Calculated properties

Pb3GeS4 (Amm2), on the lattice of Pb3SnS4 by PBEsol (remark: doubtful) => mean clamped-ion dielectric constant 15.96, zero-frequency electronic refractive index (directional average) 3.995
CsLiTe (Pnma, orthorhombic) by EV93 => mean clamped-ion dielectric constant 3.777, zero-frequency electronic refractive index (directional average) 1.943
MgSeO4 (I-4, tetragonal) by r2SCAN+D4 => mean clamped-ion dielectric constant 2.111, zero-frequency electronic refractive index (directional average) 1.453, birefringence (n_e − n_o) 0.004
MgHF (I212121) by r2SCAN+D3(BJ)-ATM => mean clamped-ion dielectric constant 1.604, zero-frequency electronic refractive index (directional average) 1.266
rock-salt PbTe (Fm-3m), +1.5% uniaxial strain along [110] by PBEsol (remark: doubtful) => mean clamped-ion dielectric constant 30.07, zero-frequency electronic refractive index (directional average) 5.484 [experimental value: unstrained PbTe (Fm-3m): refractive index 5.5 (at 10600 nm, 298 K); unstrained PbTe (cubic, Fm-3m): electronic permittivity 33]
LiAu2BiCl6 (R-3, rhombohedral) by r2SCAN+D4 => mean clamped-ion dielectric constant 4.418, zero-frequency electronic refractive index (directional average) 2.102, birefringence (n_e − n_o) -0.248
Mg2HgZnS4 (I-42m, tetragonal) by PBEsol => mean clamped-ion dielectric constant 5.703, zero-frequency electronic refractive index (directional average) 2.388, birefringence (n_e − n_o) -0.091
CaBiSbTiO6 (R3) by r²SCAN => mean clamped-ion dielectric constant 5.233, zero-frequency electronic refractive index (directional average) 2.288
SrAlInSnO6 (R3, rhombohedral) by r2SCAN+D3(BJ) => mean clamped-ion dielectric constant 3.204, zero-frequency electronic refractive index (directional average) 1.790, birefringence (n_e − n_o) -0.162
LuZnPO (R-3m, rhombohedral), -2.4% [1-100] uniaxial strain by r²SCAN (remark: doubtful) => mean clamped-ion dielectric constant 7.799, zero-frequency electronic refractive index (directional average) 2.793
FrIn2Cl3 (I4/mmm, tetragonal) by r²SCAN => mean clamped-ion dielectric constant 3.599, zero-frequency electronic refractive index (directional average) 1.897
HfThCl8 (I-4m2, tetragonal) by GAM => mean clamped-ion dielectric constant 3.971, zero-frequency electronic refractive index (directional average) 1.993, birefringence (n_e − n_o) -0.147
KCl2 (C2/m, monoclinic) by PBEsol => mean clamped-ion dielectric constant 3.074, zero-frequency electronic refractive index (directional average) 1.753
NaCa2AgBr6 (R3, rhombohedral) by r²SCAN => mean clamped-ion dielectric constant 3.180, zero-frequency electronic refractive index (directional average) 1.783, birefringence (n_e − n_o) -0.004
Al2PAs (R-3m, rhombohedral) by PBEsol (remark: doubtful) => mean clamped-ion dielectric constant 13.53, average lattice thermal conductivity at 300 K 31.66 W m-1 K-1, κ_lat ⊥ c at 300 K 37.60 W m-1 K-1, c-axis lattice thermal conductivity at 300 K 19.78 W m-1 K-1, directionally averaged lattice thermal conductivity at 300 K without isotope scattering 31.66 W m-1 K-1, zero-frequency electronic refractive index (directional average) 3.679
Fr3HCl2 (P-3m1) by r²SCAN => mean clamped-ion dielectric constant 2.595, zero-frequency electronic refractive index (directional average) 1.611, birefringence (n_e − n_o) 0.000